{"compound": "ZrTa₂C₃ (zirconium tantalum carbide)", "space_group": "No. 164", "system": "+0.8% [0001] uniaxial strain", "method": "DFT-PBEsol", "remark": "without LO-TO splitting", "highest phonon wavenumber at q = 0 (without LO–TO splitting) [cm⁻¹]": 658}
{"compound": "InGaScAlS₆", "space_group": "No. 8", "method": "DFT-PBE", "mean radius of the first coordination shell around the sulfur site [angstrom]": 2.483}
{"compound": "Hf₃N₂O₃", "space_group": "No. 63", "system": "ε = +2.25% along [001], all other strain components zero", "method": "rev-vdW-DF2", "hole effective mass m_h* harmonically averaged over directions [m_e]": 0.989}
{"compound": "ordered Hf₀.₂₅Zr₀.₇₅N", "space_group": "No. 123", "method": "DFT-PBEsol", "remark": "doubtful: it includes the strain energy of another functional's geometry", "formation energy from the elements [eV atom⁻¹]": -1.96}
{"compound": "Y2GeSiO7", "space_group": "Cm", "system": "+0.75% uniaxial strain along [001]", "method": "DFT-PBE", "longest Si–X distance (X = first-shell neighbor) [angstrom]": 1.659, "average transverse strain [%]": -0.252}
{"compound": "potassium aluminum molybdate", "space_group": "No. 164", "system": "pressurized to 3 GPa", "method": "DFT-PBEsol", "minimum optical phonon frequency ω_min at the Γ point (imaginary modes negative) [cm⁻¹]": -49.68, "average high-frequency dielectric constant": 3.258, "orientationally averaged refractive index in the long-wavelength limit": 1.805, "optical anisotropy Δn (n_e − n_o)": -0.045}
{"compound": "rutile tin dioxide", "method": "PET-OMAD-S (machine-learned potential)", "bulk modulus K [GPa]": 182, "experiment": "bulk modulus = 212.3 GPa (rutile)"}
{"compound": "NbTi3Si4", "space_group": "Pm", "method": "DFT-PBEsol", "formation energy from the elements [eV atom⁻¹]": -0.81}
{"compound": "Na₁₂Au₂CuAgO₈", "space_group": "No. 38", "system": "-2% isotropic strain within the (001) plane", "method": "PET-OMat-S (machine-learned potential)", "energy relative to the unstrained structure [meV per atom]": 4.402, "average in-plane stress (σ_xx + σ_yy)/2 (tensile > 0) [GPa]": -1.989}
{"compound": "TiAl3", "space_group": "P4/mmm", "method": "DFT-PBE", "V/N [Å³/atom]": 16.5}
{"compound": "ReSeTe", "system": "two-dimensional structure", "method": "rSCAN", "DOS within ~0.2 eV of E_F [states/eV per atom]": 0.660}
{"compound": "Al₃Au intermetallic", "space_group": "No. 221", "method": "revPBE", "DOS within ~0.2 eV of E_F [states/eV per atom]": 0.364, "mean Fermi speed [10⁵ m/s]": 12.37}